Computed values

| Formula | Symmetry | Theory | Result |
|---|---|---|---|
| pyrargyrite (Ag3SbS3) | R3c | r2SCAN | electron density of states mass 0.94 m_e; effective density of conduction states at 300 K 2.3e+19 per cm³; distance to the next conduction band 0.45 eV; hole mass 0.53 m_e; hole density of states mass 0.55 m_e; effective density of valence states at 300 K 1e+19 per cm³ |
| monoclinic KBN₂H₆ | P2₁ | r²SCAN+rVV10 | electron density of states mass 2.2 m_e; effective density of conduction states at 300 K 8.3e+19 per cm³; distance to the next conduction band 0.55 eV; hole mass 6.2 m_e; hole density of states mass 9.5 m_e; effective density of valence states at 300 K 7.3e+20 per cm³ |
| triclinic W₂Cr₃Mn₃O₁₆ | P1 | r²SCAN+U | electron density of states mass 7.4 m_e; effective density of conduction states at 300 K 5e+20 per cm³; distance to the next conduction band of its spin 0.00 eV; distance to the conduction bottom of the other spin 0.77 eV; hole mass 2.1 m_e; hole density of states mass 2.2 m_e |
| cubic LaRbFr₂F₆ | Fm3̄m | r2SCAN | electron density of states mass 0.44 m_e; effective density of conduction states at 300 K 7.4e+18 per cm³; distance to the next conduction band 1.33 eV; hole mass 2.1 m_e; hole density of states mass 24 m_e; effective density of valence states at 300 K 2.9e+21 per cm³ |
| orthorhombic CoCs₂SiO₄ | Cmc2₁ | r²SCAN+U | electron density of states mass 2.0 m_e; effective density of conduction states at 300 K 7e+19 per cm³; distance to the next conduction band of its spin 0.04 eV; hole mass 11 m_e; hole density of states mass 9.4 m_e; effective density of valence states at 300 K 7.2e+20 per cm³ |
| trigonal HfCaCl₆ | P3̄1c | r²SCAN+rVV10 | electron density of states mass 13 m_e; effective density of conduction states at 300 K 1.1e+21 per cm³; distance to the next conduction band 0.00 eV; hole mass 2.0 m_e; hole density of states mass 2.8 m_e; effective density of valence states at 300 K 1.2e+20 per cm³ |
| monoclinic UTl₂F₇ | C2/c | r²SCAN+U | electron density of states mass 16 m_e; effective density of conduction states at 300 K 1.7e+21 per cm³; distance to the next conduction band of its spin 0.15 eV; hole density of states mass 25 m_e; effective density of valence states at 300 K 3.1e+21 per cm³; distance to the next valence band of its spin 0.66 eV |
| trigonal Cs₃TlS₂O₈ | P3̄m1 | r2SCAN | electron density of states mass 0.60 m_e; effective density of conduction states at 300 K 1.2e+19 per cm³; distance to the next conduction band 0.53 eV; hole mass 5.7 m_e; hole density of states mass 7.1 m_e; effective density of valence states at 300 K 4.7e+20 per cm³ |
| tetragonal VBa₂O₄ | I4/mmm | r²SCAN+U | electron density of states mass 7.8 m_e; effective density of conduction states at 300 K 5.5e+20 per cm³; distance to the next conduction band of its spin 0.00 eV; hole mass 3.6 m_e; hole density of states mass 6.1 m_e; effective density of valence states at 300 K 3.8e+20 per cm³ |
| monoclinic AgRuCsH₆ | Cm | r2SCAN | electron density of states mass 4.6 m_e; effective density of conduction states at 300 K 2.4e+20 per cm³; distance to the next conduction band 1.54 eV; hole mass 2.4 m_e; hole density of states mass 4.7 m_e; effective density of valence states at 300 K 2.5e+20 per cm³ |
| monoclinic Sc₂CeRb₃Se₆ | C2/m | r²SCAN+rVV10 | electron density of states mass 1.2 m_e; effective density of conduction states at 300 K 3.1e+19 per cm³; distance to the next conduction band of its spin 0.15 eV; distance to the conduction bottom of the other spin 0.04 eV; hole density of states mass 21 m_e; effective density of valence states at 300 K 2.3e+21 per cm³ |
| tetragonal TlK₄Br₅ | I4/m | r²SCAN+rVV10 | electron density of states mass 4.6 m_e; effective density of conduction states at 300 K 2.5e+20 per cm³; distance to the next conduction band 0.34 eV; hole mass 0.93 m_e; hole density of states mass 4.4 m_e; effective density of valence states at 300 K 2.3e+20 per cm³ |
| monoclinic C₃H₃N₃O₂ | P2₁/c | r²SCAN+rVV10 | electron density of states mass 5.0 m_e; effective density of conduction states at 300 K 2.8e+20 per cm³; distance to the next conduction band 0.00 eV; hole mass 3.5 m_e; hole density of states mass 4.8 m_e; effective density of valence states at 300 K 2.6e+20 per cm³ |
| monoclinic BiErO₄ | C2/c | r2SCAN | electron density of states mass 0.34 m_e; effective density of conduction states at 300 K 4.9e+18 per cm³; distance to the next conduction band 1.41 eV; hole mass 3.5 m_e; hole density of states mass 3.4 m_e; effective density of valence states at 300 K 1.6e+20 per cm³ |
| triclinic Ni₃Li₂O₆ | P1̄ | r²SCAN+U | electron density of states mass 2.4 m_e; effective density of conduction states at 300 K 9.1e+19 per cm³; distance to the next conduction band of its spin 0.10 eV; hole mass 2.4 m_e; hole density of states mass 3.7 m_e; effective density of valence states at 300 K 1.8e+20 per cm³ |
| monoclinic CeCsF₅ | P2₁/c | r2SCAN | electron density of states mass 29 m_e; effective density of conduction states at 300 K 3.9e+21 per cm³; distance to the next conduction band 0.00 eV; hole mass 10 m_e; hole density of states mass 9.5 m_e; effective density of valence states at 300 K 7.3e+20 per cm³ |
| KAlO2 | Pbca | r2SCAN | electron density of states mass 0.44 m_e; effective density of conduction states at 300 K 7.3e+18 per cm³; distance to the next conduction band 0.62 eV; hole mass 6.5 m_e; hole density of states mass 11 m_e; effective density of valence states at 300 K 9.2e+20 per cm³ |
| trigonal UTlNaF₆ | P3̄1c | r²SCAN+U | electron density of states mass 35 m_e; effective density of conduction states at 300 K 5.3e+21 per cm³; distance to the next conduction band of its spin 0.00 eV; distance to the conduction bottom of the other spin 0.59 eV; hole density of states mass 25 m_e; effective density of valence states at 300 K 3.2e+21 per cm³ |
| triclinic PuIn₂CsI₆ | P1 | r²SCAN+rVV10 | electron density of states mass 13 m_e; effective density of conduction states at 300 K 1.2e+21 per cm³; distance to the next conduction band of its spin 0.07 eV; hole mass 0.78 m_e; hole density of states mass 0.86 m_e; effective density of valence states at 300 K 2e+19 per cm³ |
| tetragonal CuYOTe | P4/nmm | r2SCAN | electron density of states mass 3.5 m_e; effective density of conduction states at 300 K 1.6e+20 per cm³; distance to the next conduction band 0.00 eV; hole mass 0.54 m_e; hole density of states mass 3.5 m_e; effective density of valence states at 300 K 1.7e+20 per cm³ |
| orthorhombic VTiMg₁₄O₁₆ | Pmmm | r²SCAN+U | electron density of states mass 0.37 m_e; effective density of conduction states at 300 K 5.7e+18 per cm³; distance to the next conduction band of its spin 0.30 eV; hole mass 26 m_e; hole density of states mass 17 m_e; effective density of valence states at 300 K 1.8e+21 per cm³ |
| SrCaTe4 | P4/nbm | r²SCAN+rVV10 | electron density of states mass 2.3 m_e; effective density of conduction states at 300 K 8.7e+19 per cm³; distance to the next conduction band 0.09 eV; hole mass 0.35 m_e; hole density of states mass 0.45 m_e; effective density of valence states at 300 K 7.5e+18 per cm³ |
| monoclinic Sc₂NiNa₃O₆ | C2/m | r²SCAN+U | electron density of states mass 15 m_e; effective density of conduction states at 300 K 1.4e+21 per cm³; distance to the next conduction band of its spin 1.73 eV; hole mass 12 m_e; hole density of states mass 15 m_e; effective density of valence states at 300 K 1.5e+21 per cm³ |
| C13H9BrF5N | Pc | r²SCAN+rVV10 | electron density of states mass 2.2 m_e; effective density of conduction states at 300 K 8e+19 per cm³; distance to the next conduction band 0.01 eV; hole mass 29 m_e; hole density of states mass 17 m_e; effective density of valence states at 300 K 1.8e+21 per cm³ |
| TlCu2IBr2 | P21/m | r²SCAN+rVV10 | electron density of states mass 0.49 m_e; effective density of conduction states at 300 K 8.6e+18 per cm³; distance to the next conduction band 0.88 eV; hole mass 2.8 m_e; hole density of states mass 3.9 m_e; effective density of valence states at 300 K 1.9e+20 per cm³ |
| K2PbRh2O6 | C2/m | r2SCAN | electron density of states mass 0.85 m_e; effective density of conduction states at 300 K 2e+19 per cm³; distance to the next conduction band 0.98 eV; hole mass 4.5 m_e; hole density of states mass 8.2 m_e; effective density of valence states at 300 K 5.8e+20 per cm³ |
| monoclinic (NH₄)₂Mg(SO₄)₂·6H₂O | P2₁/c | r²SCAN+rVV10 | electron density of states mass 0.53 m_e; effective density of conduction states at 300 K 9.8e+18 per cm³; distance to the next conduction band 0.77 eV; hole density of states mass 34 m_e; effective density of valence states at 300 K 5e+21 per cm³; distance to the next valence band 0.00 eV |
| monoclinic VFeO₄ | C2/m | r²SCAN+U | electron density of states mass 7.1 m_e; effective density of conduction states at 300 K 4.8e+20 per cm³; distance to the next conduction band of its spin 0.02 eV; hole mass 3.0 m_e; hole density of states mass 5.5 m_e; effective density of valence states at 300 K 3.2e+20 per cm³ |
| monoclinic GaFeLi₂O₄ | P2/m | r²SCAN+U | electron density of states mass 6.7 m_e; effective density of conduction states at 300 K 4.4e+20 per cm³; distance to the next conduction band of its spin 0.59 eV; hole mass 2.1 m_e; hole density of states mass 7.8 m_e; effective density of valence states at 300 K 5.5e+20 per cm³ |
| orthorhombic Nd₂BaS₄ | Pnma | r²SCAN+rVV10 | electron density of states mass 0.59 m_e; effective density of conduction states at 300 K 1.1e+19 per cm³; distance to the next conduction band 0.28 eV; hole mass 1.1 m_e; hole density of states mass 1.2 m_e; effective density of valence states at 300 K 3.2e+19 per cm³ |
| hexagonal Re₃Ba₅O₁₅Cl | P6₃cm | r2SCAN | electron density of states mass 18 m_e; effective density of conduction states at 300 K 1.9e+21 per cm³; distance to the next conduction band 0.00 eV; hole mass 16 m_e; hole density of states mass 12 m_e; effective density of valence states at 300 K 1.1e+21 per cm³ |
| monoclinic OsSrNa₂O₆ | P2₁/c | r2SCAN | electron density of states mass 0.88 m_e; effective density of conduction states at 300 K 2.1e+19 per cm³; distance to the next conduction band 0.24 eV; hole mass 7.7 m_e; hole density of states mass 11 m_e; effective density of valence states at 300 K 8.7e+20 per cm³ |